Simulation summary

compound	space group	system	method	remark	result
ScPt2Al	P63/mmc	-	LDA	-	density of states within about 0.2 eV of the Fermi level 0.597 states/eV per atom
CdCuAg4	C2/m	-	HSE06	-	density of states within about 0.2 eV of the Fermi level 0.237 states/eV per atom; shear modulus (Hill average) 23.28 GPa; Young's modulus (Hill average) 64.23 GPa; Poisson's ratio (Hill average) 0.379; longitudinal speed of sound in a polycrystal 3.506 km/s; transverse speed of sound in a polycrystal 1.547 km/s
CrMn2Ni	Fm-3m	(001) in-plane biaxial strain of +2.4%	LDA	doubtful	density of states within about 0.2 eV of the Fermi level 1.377 states/eV per atom; mean Fermi velocity 1.833 10⁵ m/s; spin polarisation near the Fermi level -41.71 %; largest spin moment on one atom 1.882 μB; energy relative to the unstrained cell 6.670 meV/atom; mean in-plane stress, positive in tension 4.797 GPa
In3Al2N3P2	R3m	-	r2SCAN+SOC	-	density of states within about 0.2 eV of the Fermi level 0.058 states/eV per atom
delta-Pd2Al3	P-3m1	at 1.5 GPa	HSE06	-	density of states within about 0.2 eV of the Fermi level 0.204 states/eV per atom
In3Se2S2	C2/m	(001) in-plane biaxial strain of -3%	SG4	-	density of states within about 0.2 eV of the Fermi level 0.192 states/eV per atom
Sc2In2C	R-3m	-	rVV10	-	density of states within about 0.2 eV of the Fermi level 0.575 states/eV per atom
TaSe2	P63/mmc	-	SCAN+rVV10	-	density of states within about 0.2 eV of the Fermi level 0.506 states/eV per atom
V2Al	Cmcm	(010) in-plane biaxial strain of +1%	HSE06	-	density of states within about 0.2 eV of the Fermi level 0.546 states/eV per atom; energy relative to the unstrained cell 1.623 meV/atom; mean in-plane stress, positive in tension 2.055 GPa
GdSnN	P4/nmm	P = 0.5 GPa	r²SCAN	-	density of states within about 0.2 eV of the Fermi level 0.461 states/eV per atom; spin polarisation near the Fermi level 27.68 %; largest spin moment on one atom 6.875 μB
In2GaAsBi2	Imm2	on the lattice of In2GaAsSb2	LDA	-	density of states within about 0.2 eV of the Fermi level 0.104 states/eV per atom
Ca3ZnAl3Ga2	P-62m	using the Ca3ZnAl3Sn2 cell parameters	LDA	-	density of states within about 0.2 eV of the Fermi level 0.504 states/eV per atom
TiF	R-3m	P = 1.5 GPa	r2SCAN+D3(BJ)-ATM	-	density of states within about 0.2 eV of the Fermi level 0.321 states/eV per atom; mean Fermi velocity 1.601 10⁵ m/s
SrYPt2Zn2	P-3m1	-	BEEF-vdW	doubtful	density of states within about 0.2 eV of the Fermi level 0.589 states/eV per atom
W2IrCu	I4/mmm	-	HSE06	-	density of states within about 0.2 eV of the Fermi level 0.737 states/eV per atom; mean Fermi velocity 4.255 10⁵ m/s; elastic constant C11 330.5 GPa; elastic constant C12 337.5 GPa; elastic constant C13 231.4 GPa; elastic constant C33 425.4 GPa
In4AlNSb4	R3m	-	r²SCAN	-	density of states within about 0.2 eV of the Fermi level 0.138 states/eV per atom
Fe5Ga	Cmmm	(001) in-plane biaxial strain of -0.8%	PBEsol	-	density of states within about 0.2 eV of the Fermi level 0.855 states/eV per atom; spin polarisation near the Fermi level -8.62 %; largest spin moment on one atom 2.303 μB; energy relative to the unstrained cell 0.609 meV/atom; mean in-plane stress, positive in tension -1.213 GPa
Ir2Ni	P-3m1	uniaxially strained by +2% along [11-20]	r2SCAN+rVV10	-	density of states within about 0.2 eV of the Fermi level 1.089 states/eV per atom; mean Fermi velocity 4.466 10⁵ m/s; spin polarisation near the Fermi level -21.83 %; largest spin moment on one atom 0.518 μB; energy relative to the unstrained cell 7.635 meV/atom; uniaxial stress, positive in tension 9.036 GPa
Ba2LaZrO6	C2/m	uniaxially strained by -0.8% along [010]	r²SCAN	-	density of states within about 0.2 eV of the Fermi level 1.039 states/eV per atom; energy relative to the unstrained cell 0.384 meV/atom; uniaxial stress, positive in tension -1.024 GPa
NiAs-type IrSn	P63/mmc	+1.5% biaxial strain in the (11-20) plane, other dimensions held	r²SCAN	-	density of states within about 0.2 eV of the Fermi level 0.371 states/eV per atom; mean Fermi velocity 8.227 10⁵ m/s; energy relative to the unstrained cell 10.39 meV/atom; mean in-plane stress, positive in tension 5.477 GPa
Pt	R-3m	-	r²SCAN	-	density of states within about 0.2 eV of the Fermi level 1.712 states/eV per atom; mean Fermi velocity 3.779 10⁵ m/s
TaMo4	I4/mmm	-	vdW-DF-cx	-	density of states within about 0.2 eV of the Fermi level 0.443 states/eV per atom
CdZr3N4	I4/mmm	-	r2SCAN+D3(BJ)+SOC	-	density of states within about 0.2 eV of the Fermi level 0.254 states/eV per atom
Ba2TaO4	I4/mmm	P = 2 GPa	BLYP	-	density of states within about 0.2 eV of the Fermi level 0.383 states/eV per atom
Pd3Zn	Pm-3m	-1.5% biaxial strain in the (001) plane	r²SCAN	-	density of states within about 0.2 eV of the Fermi level 0.976 states/eV per atom; mean Fermi velocity 3.708 10⁵ m/s; energy relative to the unstrained cell 2.247 meV/atom; mean in-plane stress, positive in tension -1.679 GPa
Ti3Nb2Cu	P4/mmm	-	PBEsol	-	density of states within about 0.2 eV of the Fermi level 1.448 states/eV per atom; Drude plasma energy (mean over directions) 5.066 eV; Drude plasma energy (in the basal plane) 5.812 eV; Drude plasma energy (along c) 3.070 eV; resistivity times mean free path, ρλ (mean over directions) 6.576 10⁻¹⁶ Ω m²; resistivity times mean free path, ρλ (in the basal plane) 5.027 10⁻¹⁶ Ω m²
V2Ru3Zn	P4/mmm	uniaxially strained by -0.8% along [001]	BEEF-vdW	-	density of states within about 0.2 eV of the Fermi level 0.729 states/eV per atom
SrSc2In3	P4/mmm	-	HISS	-	density of states within about 0.2 eV of the Fermi level 0.472 states/eV per atom
Ta4AlSi	I422	-	LDA	-	density of states within about 0.2 eV of the Fermi level 0.617 states/eV per atom
TiNbN	P4/nmm	-	r²SCAN	-	density of states within about 0.2 eV of the Fermi level 0.410 states/eV per atom
PbZnSnTe3	Imm2	using the PbCdSnTe3 cell parameters	HSE06	-	density of states within about 0.2 eV of the Fermi level 0.076 states/eV per atom
Ta6NiPt3	Amm2	(100) in-plane biaxial strain of -0.75%	PBEsol	-	density of states within about 0.2 eV of the Fermi level 0.755 states/eV per atom; energy relative to the unstrained cell 2.328 meV/atom; mean in-plane stress, positive in tension -3.220 GPa